Interstitial O next to interstitial O in HfO2 (space group Pca21) (charge +1, spin 1/2, about C1 symmetry, nucleus: O with 1 O at 1.43 Å and 3 Hf at 2.08 to 2.73 Å, part of the defect, 3.19 Å from the atom with the most spin) was studied in PBEsol on HSE06 geometries (remark: this charge is never the stable one; the electron may be partly the host's own), where its isotropic part of the ¹⁷O hyperfine tensor equals -4.14 MHz, its anisotropic ¹⁷O hyperfine coupling constant b (A∥ = a + 2b) equals -13.2 MHz, its quadrupolar coupling constant χ of oxygen-17 equals -15.9 MHz and its site spin magnetisation (Voronoi-cell integration) equals 0.076 electrons.
Within PBEsol on HSE06 geometries, palladium on the aluminum site in α-Al₂O₃ (space group R3̄c) (charge 0, spin 1/2, about C1 symmetry, nucleus: O with 4 Al at 1.83 to 2.01 Å, 4.24 Å from the atom with the most spin) is found to have an isotropic part of the ¹⁷O hyperfine tensor of -5.67 MHz, an anisotropic ¹⁷O hyperfine coupling constant b (A∥ = a + 2b) of -1.60 MHz, a quadrupolar coupling constant χ of oxygen-17 of 2.03 MHz and a site spin magnetisation (Voronoi-cell integration) of 0.009 electrons.
Within DD-PBE0 on HSE06 geometries, iridium on the zirconium site in monoclinic ZrO₂ (space group P2₁/c) (charge +3, spin 2, about C1 symmetry, nucleus: O with 1 Ir at 1.86 Å and 2 Zr at 2.20 to 2.26 Å, 1.86 Å from the atom with the most spin) is found to have an isotropic part of the ¹⁷O hyperfine tensor of -5.80 MHz, an anisotropic ¹⁷O hyperfine coupling constant b (A∥ = a + 2b) of 6.51 MHz, a quadrupolar coupling constant χ of oxygen-17 of -4.97 MHz and a site spin magnetisation (Voronoi-cell integration) of 0.304 electrons.
N on O's site next to Sc on Hf's site in HfZrO4 (space group Pc) (polar orthorhombic phase, Hf and Zr in alternate (001) planes, charge +1, spin 1/2, on the O site with 2 Hf and 1 Zr at a mean 2.11 Å, about C1 symmetry, nucleus: O with 2 Zr at 2.04 to 2.15 Å and 1 Hf at 2.09 Å, 2.58 Å from the atom with the most spin) was studied in PBEsol on HSE06 geometries, where its isotropic part of the ¹⁷O hyperfine tensor equals -7.93 MHz, its anisotropic ¹⁷O hyperfine coupling constant b (A∥ = a + 2b) equals -6.24 MHz, its quadrupolar coupling constant χ of oxygen-17 equals 1.41 MHz and its site spin magnetisation (Voronoi-cell integration) equals 0.040 electrons.
Ga on Ge's site next to Si on Ge's site in rutile GeO2 (space group P42/mnm) (charge +1, spin 1, about Cs symmetry, nucleus: O with 1 Si at 1.85 Å, 1 Ge at 2.07 Å and 1 Ga at 2.10 Å, 3.09 Å from the atom with the most spin) was studied in HSE06, where its isotropic part of the ¹⁷O hyperfine tensor equals -28.2 MHz, its anisotropic ¹⁷O hyperfine coupling constant b (A∥ = a + 2b) equals -62.2 MHz, its quadrupolar coupling constant χ of oxygen-17 equals -11.5 MHz, its asymmetry parameter of the electric-field-gradient (EFG) tensor equals 0.42, its site spin magnetisation (Voronoi-cell integration) equals 0.808 electrons and its site-projected net spin of s character (PAW sphere) equals 0.013 electrons.
A defect pair of beryllium on the gallium site and sulfur on the oxygen site in beta-Ga₂O₃ (space group C2/m) (charge 0, spin 1/2, on the Ga site with 4 O at a mean 1.84 Å and the O site with 3 Ga at a mean 1.91 Å, about Cs symmetry, nucleus: O with 1 Be at 1.61 Å and 2 Ga at 1.84 to 1.93 Å, 2.81 Å from the atom with the most spin, mean of 2 alike) was studied in HSE06 (remark: this charge is never the stable one), where its isotropic part of the ¹⁷O hyperfine tensor equals -10.6 MHz, its anisotropic ¹⁷O hyperfine coupling constant b (A∥ = a + 2b) equals -8.08 MHz, its quadrupolar coupling constant χ of oxygen-17 equals 5.32 MHz, its asymmetry parameter of the electric-field-gradient (EFG) tensor equals 0.43, its site spin magnetisation (Voronoi-cell integration) equals 0.046 electrons and its site-projected net spin of s character (PAW sphere) equals 0.002 electrons.
Within HSE06, chromium on the silicon site in Si₂N₂O (space group Cmc2₁) (charge 0, spin 1, about C1 symmetry, nucleus: O with 1 Si at 1.63 Å and 1 Cr at 1.73 Å, 1.73 Å from the atom with the most spin) is found to have an isotropic part of the ¹⁷O hyperfine tensor of 3.69 MHz, an anisotropic ¹⁷O hyperfine coupling constant b (A∥ = a + 2b) of 2.15 MHz, a quadrupolar coupling constant χ of oxygen-17 of -3.63 MHz, an asymmetry parameter of the electric-field-gradient (EFG) tensor of 0.20, a site spin magnetisation (Voronoi-cell integration) of 0.015 electrons and a site-projected net spin of s character (PAW sphere) of -0.001 electrons.
Within r²SCAN on HSE06 geometries, Al on Mg's site next to Ti on Mg's site in MgO (space group Fm-3m) (charge +1, spin 1, about C2v symmetry, nucleus: O with 1 Al at 1.96 Å and 5 Mg at 2.10 to 2.25 Å, 4.59 Å from the atom with the most spin, mean of 2 alike) (remark: in a test radical the isotropic part was over 25% off the all-electron value) is found to have an isotropic part of the ¹⁷O hyperfine tensor of -0.71 MHz and an anisotropic ¹⁷O hyperfine coupling constant b (A∥ = a + 2b) of -0.14 MHz.